Q: What does DFT-PBEsol give for AcGaO3 in Cm?
A: The net magnetic moment is 0.00 μB/atom.

Q: What does r²SCAN+rVV10 give for BaCl2 in P-62m?
A: The net magnetic moment is 0.00 μB/atom.

Q: What does DFT-PBEsol give for NbSeS in P6_3mc, no. 186?
A: The net magnetic moment is 0.00 μB/atom.

Q: What does r²SCAN+U+rVV10 give for strontium nickel oxide (SrNiO2) in Cmcm, no. 63?
A: The net magnetic moment is 0.00 μB/atom.

Q: What does rev-vdW-DF2 give for Hg2SnF6 in P-1?
A: The net magnetic moment is 0.00 μB/atom.

Task: estimate the DFT-r2SCAN result for ScBrF2 in P4/mmm.
Answer: net magnetic moment 0.00 μB/atom

Task: estimate the DFT-PBEsol result for Ra3SrBi2 in Immm.
Answer: net magnetic moment 0.00 μB/atom

Task: estimate the DFT-r2SCAN result for zirconium aluminum silicide (ZrAlSi) in Cmcm, no. 63.
Answer: net magnetic moment 0.00 μB/atom

Q: What does DFT-r2SCAN give for silver cadmium iodide (Ag2CdI4) in I-4, no. 82?
A: The net magnetic moment is 0.00 μB/atom.

Q: What does DFT-PBEsol give for the Li-Ba-Zn compound Li8BaZn in P-6, no. 174?
A: The net magnetic moment is 0.00 μB/atom.

Q: What does r²SCAN+rVV10 give for potassium lithium titanium selenide (KLi3TiSe4) in P-43m, no. 215?
A: The net magnetic moment is 0.00 μB/atom.

Task: estimate the r²SCAN+rVV10 result for NaLuCl4 in I-42m.
Answer: net magnetic moment 0.00 μB/atom